compound; case; method; remark; result
parallel bilayer of WSe2 with its upper layer shifted 1/6 of the cell's long diagonal from AbA AbA stacking; sites lettered from the bottom, anions in capitals, AbA BcB is at 1/3; r2SCAN+rVV10; not checked against measurements; "total energy referenced to the AbA BcB-stacked structure 43.26 meV per unit cell; interlayer gap Δz between the interfacial atomic planes 3.623 Å; electrostatic potential of the top vacuum region relative to the bottom one -8.0 mV"
R-stacked bilayer MoS2 halfway between the AbA BcB and AbA CaC stackings; -1% in-plane biaxial strain, sites labeled bottom to top, uppercase for anions and lowercase for cations; rev-vdW-DF2; "not checked against measurements; sensitive to the choice of valence shells"; "total energy referenced to the AbA BcB-stacked structure 15.57 meV per unit cell; interlayer gap Δz between the interfacial atomic planes 3.152 Å"
a bilayer of WSSe (Se-W-S from the bottom) on WSe2 in AbA CaC stacking; sites lettered from the bottom, anions in capitals, strained to a common lattice; RPA@PBEsol on r2SCAN+rVV10 geometries; "not checked against measurements; sensitive to the layer spacing, which this method didn't relax"; total energy referenced to the AbA BcB-stacked structure 0.20 meV per unit cell
bilayer of H-WSTe (S-W-Te from the bottom) on WSe2 with its upper layer shifted 1/6 of the cell's long diagonal from AbA AbA stacking; sites lettered from the bottom, anions in capitals, strained to a common lattice, AbA BcB is at 1/3; r2SCAN+rVV10; not checked against measurements; "total energy referenced to the AbA BcB-stacked structure 50.63 meV per unit cell; interlayer gap Δz between the interfacial atomic planes 3.513 Å; electrostatic potential of the top vacuum region relative to the bottom one 1400.4 mV"